First-principles data

According to r2SCAN meta-GGA, AlFe3 [#225] (-1.2% uniaxial strain parallel to [111]) has a net spin moment of 1.86 μB per atom. When unstrained AlFe3 (Fm-3m) is measured, the saturation moment per atom is 1.3 μB.
At the GGA-PBEsol level, Cu2CoAl3 [P4/mmm] shows a net spin moment of 0.08 μB per atom.
According to GGA-PBEsol, Ti5Tl3 [#65] has a net spin moment of 0.09 μB per atom.
At the GGA-PBEsol level, Mn2Zn3Zr [#123] shows a net spin moment of 0.00 μB per atom.
At the r2SCAN meta-GGA level, GaMnRuZn [#216] (parallel spin configuration) shows a net spin moment of 0.86 μB per atom.
At the GGA-PBEsol level, MnCoPtAu6 [Cm] shows a net spin moment of 0.68 μB per atom.
At the HSE06 hybrid DFT level, CrInPt2 [#123] shows a net spin moment of 0.00 μB per atom.
At the GGA-PBEsol level, Ca2CrO4 [I4/mmm] shows a net spin moment of 0.26 μB per atom.
At the HSE06 hybrid DFT level, CeIrSn3 [#107] (lattice parameters set to CeIrGe3 values) shows a net spin moment of 0.20 μB per atom.
At the GGA-PBEsol level, NbRu2CoAl2 [Pmma] shows a net spin moment of 0.01 μB per atom.
At the GGA-PBEsol level, Sr2RuAlO6 [Fm-3m] (remark: not the ground state) shows a net spin moment of 0.24 μB per atom.
According to HISS, Co3Hf2Mn [#194] (remark: not the ground state) has a net spin moment of 1.02 μB per atom.
According to PBEsol+SOC, Fe5Pt4Pd [Pmmm] has a net spin moment of 1.59 μB per atom.
At the GGA-PBEsol level, MgO4V2 [#63] shows a net spin moment of 0.45 μB per atom.
At the GGA-PBEsol level, Co3Fe2V3 [#6] (remark: doubtful) shows a net spin moment of 0.00 μB per atom.
At the DFT-LDA level, CuO3Si [#51] (-1.6% equibiaxial strain in (001)) (remark: not the ground state) shows a net spin moment of 0.20 μB per atom.
According to rVV10, PtSSe3V [#156] (lattice parameters set to TaPtSSe3 values) has a net spin moment of 0.18 μB per atom.
At the GGA-PBEsol level, NpOs2 [Fd-3m] shows a net spin moment of 0.00 μB per atom. When it is measured, the saturation moment per atom is 0.13 μB (0 K).
According to r2SCAN+D4, C4H12Br4CuN2 [#15] (pressurized to 3 GPa) has a net spin moment of 0.04 μB per atom.
At the HSE06 hybrid DFT level, B2 TiCo [Pm-3m] (remark: doubtful) shows a net spin moment of 0.47 μB per atom.
According to DFT-LDA, FeH6LiNa2 [#164] (up-up-down magnetic order) has a net spin moment of 0.03 μB per atom.
At the DFT-LDA level, MnNiSn [#194] shows a net spin moment of 0.98 μB per atom.
According to r2SCAN+rVV10, Au3MnTi4 [#123] has a net spin moment of 0.23 μB per atom.
At the r2SCAN meta-GGA level, AgCu2Mn [#166] shows a net spin moment of 0.00 μB per atom.
At the GGA-PBEsol level, WNi4Al [F-43m] (remark: doubtful) shows a net spin moment of 0.09 μB per atom.
At the SOGGA level, Co2Fe3Mn3Ni2 [#99] (-2.25% equibiaxial strain in (001)) (remark: doubtful) shows a net spin moment of 0.68 μB per atom.
At the HSE06 hybrid DFT level, Al2Fe3Sn [#164] shows a net spin moment of 1.05 μB per atom.
At the GGA-PBEsol level, Ce2In2La [#44] (uniaxial ε_[100] = +1.6%, ε⊥ = 0) shows a net spin moment of 0.29 μB per atom.
According to optB86b-vdW, SnU [#221] has a net spin moment of 1.60 μB per atom.
At the BEEF-vdW level, CuKS3U [#63] (+0.5% uniaxial strain parallel to [001]) shows a net spin moment of 0.33 μB per atom.
At the MS1 level, Co2In3Ni6Pd [#156] shows a net spin moment of 0.44 μB per atom.
At the DFT-LDA level, CrO6Sn2 [#136] (-1.6% uniaxial strain parallel to [110]) shows a net spin moment of 0.22 μB per atom.